DFT results

Formula & Case & Theory & Remark & Core-level Al 2p3/2 binding-energy shift (relative to the substrate's own line) [eV] \\
\hline
clean α-Al$_2$O$_3$(0001) surface & surface Al atom (bonded to 3 O, and to I of the adsorbate; 0.4 Å above the adsorbate-free surface's top heavy atom; one of 3 alike) beside intact adsorbed HfI4, adsorbed at an areal density of 0.73/nm² & PBEsol ΔSCF on r2SCAN+rVV10 geometries & its lab check passed, but had no case like this; at best metastable, as a reacted form is lower & 0.23 \\